SevenNet-l3i5+D3(BJ) (machine-learned potential) predicts that V substituting for Si in hexagonal WSi2 (space group P6222) (1 in 18) has a ΔE$_{sub}$ of -0.01 eV.
SevenNet-l3i5 (machine-learned potential) gives O$_\text{F}$ in strontium copper fluoride (SrCuF$_4$) (space group #140) (sublattice concentration 1/16) a ΔE$_{sub}$ of 3.02 eV.
r2SCAN gives Zr substituting for Hf in YHfB4 (space group P-3m1) (1 in 9) a ΔE$_{sub}$ of 0.06 eV.
HSE06 gives Zn substituting for Ag in AgAlTe2 (space group I-42d) (1 in 8) (remark: doubtful: it includes the strain energy of another functional's geometry) a ΔE$_{sub}$ of 1.12 eV.
r2SCAN+SOC predicts that Zr$_\text{Hf}$ (11-fold site) in hafnium germanide (Hf$_2$Ge) (space group #189) (sublattice concentration 1/18) (remark: doubtful: it includes the strain energy of another functional's geometry) has a ΔE$_{sub}$ of -0.29 eV.
r2SCAN+D3(BJ)-ATM predicts that Hf$_\text{Ta}$ in tantalum arsenide (TaAs) (space group #109) (sublattice concentration 1/18) (remark: doubtful) has a ΔE$_{sub}$ of -0.81 eV.
PBEsol gives W$_\text{Ca}$ in triclinic CaGe$_2$O$_5$ (sublattice concentration 1/4) a ΔE$_{sub}$ of 8.46 eV.
r2SCAN gives Se$_\text{S}$ in zirconium palladium sulfide (Zr$_2$PdS$_4$) (space group #141) (sublattice concentration 1/16) a ΔE$_{sub}$ of 0.48 eV.